Computed values

amorphous Al2O3 with 7.2 OH per nm², MoCl5 adsorbed on a full inhibitor layer of phenol (bound by phenol + OH* → C6H5O* + H2O; 3.6 per nm²), less one molecule per cell,, 1.11 nm² cell / optB88-vdW//r²SCAN+rVV10 (remark: not checked against measurements; one patch of a glass that a learned potential made; the slab has a lower form) / molecular adsorption energy (negative if bound): -1.42 eV
TiN(111) capped by 1 ML O in the next-layer N positions, with one in three O bearing H, bis(cyclopentadienyl)ruthenium adsorbed, 0.93 nm² cell / optB88-vdW//r²SCAN+rVV10 (remark: not checked against measurements) / molecular adsorption energy (negative if bound): -1.02 eV
amorphous Si3N4 with surface densities of 4.3 NH2 and 4.3 NH per nm², tricarbonyl(trimethylenemethane)ruthenium adsorbed on a full inhibitor layer of hexafluoroacetylacetone (enol) (bound by Hhfac + NH2* → C5HO2F6* + NH3; 1.7 per nm²), less one molecule per cell,, 1.16 nm² cell / rev-vdW-DF2//r²SCAN+rVV10 (remark: not checked against measurements; one patch of a glass that a learned potential made; the slab has a lower form) / molecular adsorption energy (negative if bound): -0.66 eV
clean W(110), Mo(CO)6 adsorbed on a full inhibitor layer of bis(dimethylamino)dimethylsilane (bound by SiMe2(NMe2)2 → SiC4H12N* + C2H6N*; 1.3 per nm²), 1.48 nm² cell / rev-vdW-DF2//r²SCAN+rVV10 (remark: not checked against measurements; it binds more strongly between the inhibitors) / molecular adsorption energy (negative if bound): -0.35 eV
OH-terminated amorphous SiO2 (4.1 OH nm⁻²), Mo(CO)6 adsorbed on a full inhibitor layer of trimethoxy(phenyl)silane (bound by SiPh(OMe)3 + H* → SiC8H11O2* + CH4O; 2.1 per nm²), 1.45 nm² cell / r²SCAN+rVV10 (remark: not checked against measurements; one patch of a glass that a learned potential made; the slab has a lower form) / molecular adsorption energy (negative if bound): -0.63 eV
clean Ru(0001), pinacolborane adsorbed, 1.01 nm² cell / RPBE//r²SCAN+rVV10 (remark: not checked against measurements) / molecular adsorption energy (negative if bound): 0.57 eV
bare Cu(111), H2O adsorbed on a full inhibitor layer of acetic acid (bound by AcOH → C2H3O2* + ½ H2; 6.7 per nm²), 1.48 nm² cell / rev-vdW-DF2//r²SCAN+rVV10 (remark: r2SCAN+rVV10 missed its lab check on layers' densities and losses; includes a rearrangement of the surface) / molecular adsorption energy (negative if bound): -0.27 eV